Calculated properties

- (20-1) Ag4In3Al(SeO4)8 surface [C2/m, No. 12]: DFT-r2SCAN (remark: may be polar) surface energy σ 0.8 J m-2
- TiFeAl [Amm2, No. 38]: DFT-r2SCAN highest magnetic moment on any atom 2.45 μ_B, magnetisation μ0M 0.29 T, absolute spin polarisation at the Fermi level 2 %
- MgBe15Se8S8 [Fmm2]: r2SCANh magnetic moment 0.0 μ_B/atom
- Ti2N [Cmcm]: DFT-PBEsol D_calc 4.88 g/cc, density of states at the Fermi level 0.73 per eV per atom [experimental value: Ti2N (P42/mnm): density 4.91 g/cm³ (X-ray density)]
- Sc5Bi4Te [I4/m, No. 87]: DFT-PBEsol volume per atom 26 Å³ per atom
- (311) Ta3Cr3N surface [Fd-3m, No. 227]: DFT-r2SCAN surface energy σ 3.1 J m-2
- Sc2Au2Sn [P4/mbm, No. 127]: DFT-r2SCAN formation energy from the elements -0.8 eV per atom
- BiAl53N54 [R3, No. 146]: r2SCAN, harmonic lowest Γ-point optical phonon frequency (r2SCAN, negative if imaginary) 88 cm^-1, r2SCAN wavenumber of the highest optical mode at Γ excluding the non-analytical term 862 cm^-1, minimum r2SCAN phonon frequency at cell-doubling zone-boundary points (negative if imaginary) 81 cm^-1, r2SCAN most negative phonon frequency (0 if no imaginary modes) 0 cm^-1, highest lattice vibrational frequency from the r2SCAN meta-GGA 911 cm^-1, mode-averaged phonon frequency ω_avg from the r2SCAN meta-GGA 522 cm^-1
- (100) Ca3AlAs3 surface [Pnma, No. 62]: r2SCAN+rVV10 ionisation energy 3.6 eV
- realgar (As4S4), Ta_{S} center: r2SCAN+rVV10, against HSE06's band edges donor ionization energy 1.90 eV, acceptor level above the VBM 0.83 eV, depth of the deepest CTL from the closest band edge 0.83 eV
- (20-1) GeAs surface [C2/m, No. 12]: r2SCAN+rVV10 electron affinity (semilocal DFT) 4.20 eV, semilocal ionization energy 4.67 eV
- (100) Ag16ScGa7B8Se32 surface [I-4, No. 82]: DFT-r2SCAN (remark: perhaps lowered by a distortion) surface energy σ 0.7 J m-2